Calculated properties

We ran MS-PBEl on germanium substituting for aluminum in Ag2TlAlS4 (I-4, tetragonal) (1 in 4) (remark: doubtful: it includes the strain energy of another functional's geometry) and found that its substitution energy is 2.6 eV. When silver substituting for indium (site 2 of 3) in Cu2In3Ga (P-4m2, tetragonal) (1 in 12) is calculated with r2SCAN (remark: doubtful), the substitution energy is 0.3 eV. When the (110) surface of Al3PAs2 (Cmc21) (11.9 Å film) is calculated with HSE12 (remark: doubtful: it includes the strain energy of another functional's geometry), the γ_surf is 0.8 J/m2. When cobalt substituting for tantalum (10-fold site) in Ta2Si (Pnma, orthorhombic) (1 in 16) is calculated with r2SCAN+rVV10, the DOS near E_F (about ±0.4 eV) is 0.403 states/eV per atom, the spin polarization around the Fermi energy is -7.89 %, the total spin magnetic moment of the cell is 2.186 μ_B and the largest on-site spin moment is 1.625 μ_B.